First-principles data

Al(N(CH3)2)3 adsorbed on Al/Co-terminated CoAl(110) / detailed balance with unit sticking on optB88-vdW//rev-vdW-DF2 (remark: the same calculation in rev-vdW-DF2 missed its lab check on binding energies) / base-10 logarithm of the desorption rate constant in s⁻¹ at 200 °C -8.9 / base-10 logarithm of the desorption rate constant in s⁻¹ at 300 °C -4.0 / base-10 logarithm of the desorption rate constant in s⁻¹ at 400 °C -0.7
Cu(P(CH3)3)Cp adsorbed on Cu(111) / detailed balance with unit sticking on rev-vdW-DF2 (remark: this method missed its lab check on binding energies) / base-10 logarithm of the desorption rate constant in s⁻¹ at 200 °C 5.0 / base-10 logarithm of the desorption rate constant in s⁻¹ at 300 °C 7.2 / base-10 logarithm of the desorption rate constant in s⁻¹ at 400 °C 8.6
adsorbed SiF3CH3 on Si-terminated CoSi2(111) / detailed balance with unit sticking on optB88-vdW//rev-vdW-DF2 (remark: the same calculation in rev-vdW-DF2 missed its lab check on binding energies) / base-10 logarithm of the desorption rate constant in s⁻¹ at 200 °C 12.1 / base-10 logarithm of the desorption rate constant in s⁻¹ at 300 °C 12.6 / base-10 logarithm of the desorption rate constant in s⁻¹ at 400 °C 12.9
AlH2(N(CH3)2) adsorbed on Al/Ni-terminated NiAl(110) / detailed balance with unit sticking on r2SCAN+rVV10//rev-vdW-DF2 (remark: the same calculation in rev-vdW-DF2 missed its lab check on binding energies) / base-10 logarithm of the desorption rate constant in s⁻¹ at 200 °C -10.8 / base-10 logarithm of the desorption rate constant in s⁻¹ at 300 °C -5.8 / base-10 logarithm of the desorption rate constant in s⁻¹ at 400 °C -2.3
BCl3/Mo(111) adsorption system / detailed balance with unit sticking on rev-vdW-DF2 (remark: this method missed its lab check on binding energies) / base-10 logarithm of the desorption rate constant in s⁻¹ at 200 °C -10.8 / base-10 logarithm of the desorption rate constant in s⁻¹ at 300 °C -6.2 / base-10 logarithm of the desorption rate constant in s⁻¹ at 400 °C -3.0
SiF3I adsorbed at the Si-terminated (011) face of MnP-structured RhSi, with axes b < a < c / detailed balance with unit sticking on optB88-vdW//rev-vdW-DF2 (remark: the same calculation in rev-vdW-DF2 missed its lab check on binding energies) / base-10 logarithm of the desorption rate constant in s⁻¹ at 200 °C 11.1 / base-10 logarithm of the desorption rate constant in s⁻¹ at 300 °C 11.9 / base-10 logarithm of the desorption rate constant in s⁻¹ at 400 °C 12.4
adsorbed Al(C2H5)2(CH3O) on Al-terminated Al3Ta(110) / detailed balance with unit sticking on RPBE//rev-vdW-DF2 (remark: the same calculation in rev-vdW-DF2 missed its lab check on binding energies; some starts fell apart, so it may be short-lived) / base-10 logarithm of the desorption rate constant in s⁻¹ at 200 °C 10.8 / base-10 logarithm of the desorption rate constant in s⁻¹ at 300 °C 12.2 / base-10 logarithm of the desorption rate constant in s⁻¹ at 400 °C 13.2
SiFI3 on the Si-terminated C49-TiSi2(021) surface (a < c < b) / detailed balance with unit sticking on rev-vdW-DF2 (remark: this method missed its lab check on binding energies; some starts fell apart, so it may be short-lived) / base-10 logarithm of the desorption rate constant in s⁻¹ at 200 °C 11.9 / base-10 logarithm of the desorption rate constant in s⁻¹ at 300 °C 12.8 / base-10 logarithm of the desorption rate constant in s⁻¹ at 400 °C 13.3
CH3CH2CH2CH3 adsorbed on Si-terminated Mo3Si(110) / detailed balance with unit sticking on rev-vdW-DF2 (remark: this method missed its lab check on binding energies) / base-10 logarithm of the desorption rate constant in s⁻¹ at 200 °C 11.8 / base-10 logarithm of the desorption rate constant in s⁻¹ at 300 °C 12.4 / base-10 logarithm of the desorption rate constant in s⁻¹ at 400 °C 12.8
adsorbed NH3 on Si-terminated NiSi2(111) / detailed balance with unit sticking on rev-vdW-DF2 (remark: this method missed its lab check on binding energies) / base-10 logarithm of the desorption rate constant in s⁻¹ at 200 °C 8.1 / base-10 logarithm of the desorption rate constant in s⁻¹ at 300 °C 9.3 / base-10 logarithm of the desorption rate constant in s⁻¹ at 400 °C 10.1
SiH2Br2 adsorbed on Si-terminated tetragonal WSi2(112) / detailed balance with unit sticking on optB88-vdW//rev-vdW-DF2 (remark: the same calculation in rev-vdW-DF2 missed its lab check on binding energies) / base-10 logarithm of the desorption rate constant in s⁻¹ at 200 °C 11.2 / base-10 logarithm of the desorption rate constant in s⁻¹ at 300 °C 12.0 / base-10 logarithm of the desorption rate constant in s⁻¹ at 400 °C 12.5
atomic iodine adsorbed on CoSi(100) exposing both Co and Si atoms / detailed balance with unit sticking on rev-vdW-DF2 (remark: this method missed its lab check on binding energies) / base-10 logarithm of the desorption rate constant in s⁻¹ at 200 °C -14.5 / base-10 logarithm of the desorption rate constant in s⁻¹ at 300 °C -9.5 / base-10 logarithm of the desorption rate constant in s⁻¹ at 400 °C -6.1
CH2CHCCH/Rh(211) adsorption system / detailed balance with unit sticking on optB88-vdW//rev-vdW-DF2 (remark: the same calculation in rev-vdW-DF2 missed its lab check on binding energies) / base-10 logarithm of the desorption rate constant in s⁻¹ at 200 °C -19.6 / base-10 logarithm of the desorption rate constant in s⁻¹ at 300 °C -12.9 / base-10 logarithm of the desorption rate constant in s⁻¹ at 400 °C -8.1
TaBr3 adsorbed on Si-terminated TaSi2(10-12) / detailed balance with unit sticking on r2SCAN+rVV10//rev-vdW-DF2 (remark: the same calculation in rev-vdW-DF2 missed its lab check on binding energies; the surface itself rearranges) / base-10 logarithm of the desorption rate constant in s⁻¹ at 200 °C -30.5 / base-10 logarithm of the desorption rate constant in s⁻¹ at 300 °C -21.9 / base-10 logarithm of the desorption rate constant in s⁻¹ at 400 °C -15.9
adsorbed CH2CHCCH on the Si-terminated (011) facet of PtSi (axes chosen so that b < a < c) / detailed balance with unit sticking on optB88-vdW//rev-vdW-DF2 (remark: the same calculation in rev-vdW-DF2 missed its lab check on binding energies) / base-10 logarithm of the desorption rate constant in s⁻¹ at 200 °C -10.8 / base-10 logarithm of the desorption rate constant in s⁻¹ at 300 °C -5.7 / base-10 logarithm of the desorption rate constant in s⁻¹ at 400 °C -2.1
AlH2Cl on Al/Ir-terminated IrAl(110) / detailed balance with unit sticking on rev-vdW-DF2 (remark: this method missed its lab check on binding energies; a bond is so stretched that an adsorbate may be little more than its pieces) / base-10 logarithm of the desorption rate constant in s⁻¹ at 200 °C -21.0 / base-10 logarithm of the desorption rate constant in s⁻¹ at 300 °C -14.5 / base-10 logarithm of the desorption rate constant in s⁻¹ at 400 °C -10.0
N(CH3)3/Co(0001) adsorption system / detailed balance with unit sticking on r2SCAN+rVV10//rev-vdW-DF2 (remark: the same calculation in rev-vdW-DF2 missed its lab check on binding energies) / base-10 logarithm of the desorption rate constant in s⁻¹ at 200 °C 4.7 / base-10 logarithm of the desorption rate constant in s⁻¹ at 300 °C 6.8 / base-10 logarithm of the desorption rate constant in s⁻¹ at 400 °C 8.2
adsorbed MoBr3 on Si-terminated tetragonal MoSi2(112) / detailed balance with unit sticking on RPBE//rev-vdW-DF2 (remark: the same calculation in rev-vdW-DF2 missed its lab check on binding energies) / base-10 logarithm of the desorption rate constant in s⁻¹ at 200 °C -19.7 / base-10 logarithm of the desorption rate constant in s⁻¹ at 300 °C -13.1 / base-10 logarithm of the desorption rate constant in s⁻¹ at 400 °C -8.4
AlH2(acac) on Ni(111), acac: acetylacetonate / detailed balance with unit sticking on optB88-vdW//rev-vdW-DF2 (remark: the same calculation in rev-vdW-DF2 missed its lab check on binding energies; a bond is so stretched that an adsorbate may be little more than its pieces; a pose with a barely broken bond is lower; some starts fell apart, so it may be short-lived) / base-10 logarithm of the desorption rate constant in s⁻¹ at 200 °C -3.3 / base-10 logarithm of the desorption rate constant in s⁻¹ at 300 °C 0.5 / base-10 logarithm of the desorption rate constant in s⁻¹ at 400 °C 3.2
AlCl3 adsorbed on the Al-terminated (110) surface of γ-TiAl / detailed balance with unit sticking on optB88-vdW//rev-vdW-DF2 (remark: the same calculation in rev-vdW-DF2 missed its lab check on binding energies) / base-10 logarithm of the desorption rate constant in s⁻¹ at 200 °C -4.1 / base-10 logarithm of the desorption rate constant in s⁻¹ at 300 °C -0.5 / base-10 logarithm of the desorption rate constant in s⁻¹ at 400 °C 1.9
Ni(tmeda)Cl2 adsorbed on Ni/Si-terminated NiSi(010) (axes b < a < c), tmeda: tetramethylethylenediamine / detailed balance with unit sticking on optB88-vdW//rev-vdW-DF2 (remark: the same calculation in rev-vdW-DF2 missed its lab check on binding energies; some starts fell apart, so it may be short-lived) / base-10 logarithm of the desorption rate constant in s⁻¹ at 200 °C -14.0 / base-10 logarithm of the desorption rate constant in s⁻¹ at 300 °C -8.5 / base-10 logarithm of the desorption rate constant in s⁻¹ at 400 °C -4.7
RuCl4 on Ru/Si-terminated RuSi(110) (CsCl prototype) / detailed balance with unit sticking on rev-vdW-DF2 (remark: this method missed its lab check on binding energies) / base-10 logarithm of the desorption rate constant in s⁻¹ at 200 °C -27.2 / base-10 logarithm of the desorption rate constant in s⁻¹ at 300 °C -19.4 / base-10 logarithm of the desorption rate constant in s⁻¹ at 400 °C -13.8
N2 adsorbed on Ir(211) / detailed balance with unit sticking on r2SCAN+rVV10//rev-vdW-DF2 (remark: the same calculation in rev-vdW-DF2 missed its lab check on binding energies) / base-10 logarithm of the desorption rate constant in s⁻¹ at 200 °C 3.8 / base-10 logarithm of the desorption rate constant in s⁻¹ at 300 °C 5.8 / base-10 logarithm of the desorption rate constant in s⁻¹ at 400 °C 7.1
C2H4 adsorbed on Si-terminated IrSi(011) (axes b < a < c) / detailed balance with unit sticking on rev-vdW-DF2 (remark: this method missed its lab check on binding energies) / base-10 logarithm of the desorption rate constant in s⁻¹ at 200 °C 5.3 / base-10 logarithm of the desorption rate constant in s⁻¹ at 300 °C 7.4 / base-10 logarithm of the desorption rate constant in s⁻¹ at 400 °C 8.8
CH3CCH adsorbed on Al-terminated theta-CuAl2(001) / detailed balance with unit sticking on optB88-vdW//rev-vdW-DF2 (remark: the same calculation in rev-vdW-DF2 missed its lab check on binding energies) / base-10 logarithm of the desorption rate constant in s⁻¹ at 200 °C -6.3 / base-10 logarithm of the desorption rate constant in s⁻¹ at 300 °C -2.3 / base-10 logarithm of the desorption rate constant in s⁻¹ at 400 °C 0.6
Si3H8 adsorbed on Sc/Si-terminated ScSi(010) (axes c < a < b) / detailed balance with unit sticking on rev-vdW-DF2 (remark: this method missed its lab check on binding energies; some starts fell apart, so it may be short-lived) / base-10 logarithm of the desorption rate constant in s⁻¹ at 200 °C -4.9 / base-10 logarithm of the desorption rate constant in s⁻¹ at 300 °C -0.6 / base-10 logarithm of the desorption rate constant in s⁻¹ at 400 °C 2.4
adsorbed Al(C2H5)Cl2 on Al-terminated Al3Ti(110) / detailed balance with unit sticking on optB88-vdW//rev-vdW-DF2 (remark: the same calculation in rev-vdW-DF2 missed its lab check on binding energies) / base-10 logarithm of the desorption rate constant in s⁻¹ at 200 °C -1.2 / base-10 logarithm of the desorption rate constant in s⁻¹ at 300 °C 2.0 / base-10 logarithm of the desorption rate constant in s⁻¹ at 400 °C 4.3
surface-bound HfCl3 on (210)-oriented HfSi (silicon termination, axial lengths b < c < a) / detailed balance with unit sticking on r2SCAN+rVV10//rev-vdW-DF2 (remark: the same calculation in rev-vdW-DF2 missed its lab check on binding energies) / base-10 logarithm of the desorption rate constant in s⁻¹ at 200 °C -24.1 / base-10 logarithm of the desorption rate constant in s⁻¹ at 300 °C -16.9 / base-10 logarithm of the desorption rate constant in s⁻¹ at 400 °C -11.8
N2* on the N-terminated ε-TaN(10-11) surface / detailed balance with unit sticking on RPBE//rev-vdW-DF2 (remark: the same calculation in rev-vdW-DF2 missed its lab check on binding energies) / base-10 logarithm of the desorption rate constant in s⁻¹ at 200 °C 7.2 / base-10 logarithm of the desorption rate constant in s⁻¹ at 300 °C 8.8 / base-10 logarithm of the desorption rate constant in s⁻¹ at 400 °C 10.0
cyclo[C(CH2)CHCHCHCH] adsorbed on Ni-terminated δ-Ni2Si(100) (axes b < a < c) / detailed balance with unit sticking on optB88-vdW//rev-vdW-DF2 (remark: the same calculation in rev-vdW-DF2 missed its lab check on binding energies) / base-10 logarithm of the desorption rate constant in s⁻¹ at 200 °C -9.1 / base-10 logarithm of the desorption rate constant in s⁻¹ at 300 °C -4.4 / base-10 logarithm of the desorption rate constant in s⁻¹ at 400 °C -1.1
Rh(CH2CHCH2)(CO)2 adsorbed on Al/Rh-terminated RhAl(110) / detailed balance with unit sticking on RPBE//rev-vdW-DF2 (remark: the same calculation in rev-vdW-DF2 missed its lab check on binding energies) / base-10 logarithm of the desorption rate constant in s⁻¹ at 200 °C 3.7 / base-10 logarithm of the desorption rate constant in s⁻¹ at 300 °C 6.3 / base-10 logarithm of the desorption rate constant in s⁻¹ at 400 °C 8.1
CH3 on Si/Ti-terminated Ti5Si3(0001) / detailed balance with unit sticking on r2SCAN+rVV10//rev-vdW-DF2 (remark: the same calculation in rev-vdW-DF2 missed its lab check on binding energies; run without spin, with rev-vdW-DF2's change with spin added; the program warned about an electronic state) / base-10 logarithm of the desorption rate constant in s⁻¹ at 200 °C -15.5 / base-10 logarithm of the desorption rate constant in s⁻¹ at 300 °C -9.9 / base-10 logarithm of the desorption rate constant in s⁻¹ at 400 °C -5.9